Q: What does GGA-PBEsol give for Cu₄Pt in I4/m?
A: The second-order elastic constant C33 is 232.4 GPa, the second-order elastic constant C44 is 85.05 GPa, the polycrystalline Poisson's ratio ν (Hill average) is 0.363, the polycrystalline longitudinal sound velocity is 4.666 km/s, the polycrystalline transverse sound velocity is 2.162 km/s and the θD from the mean sound velocity is 315.2 K.

Q: What does LDA give for a (110) slab of CuNiScMg in F4̄3m (t_film = 6.6 Å)?
A: The DOS within ~0.2 eV of EF is 0.736 states/eV per atom.

Q: What does HSE give for the neutral point defect Hgᵢ in Hg₆CdBeSe₈ in P4̄2m (supercell size: 32 atoms)?
A: The computed ε(lowest unoccupied) − ε(highest occupied) is 0.112 eV.

Q: What does optPBE-vdW give for a (001) slab of Y₃NdS₆ in P2₁/m (t_film = 10.6 Å) (remark: doubtful: it includes the strain energy of another functional's geometry)?
A: The specific surface energy is 1.03 J m-2.